Simulation summary

With G₀W₀@HSE06 with spin-orbit coupling, we obtain for Bi3STe2 (space group P-3m1, trigonal) a margin of the class by G0W0 of 0.50 eV.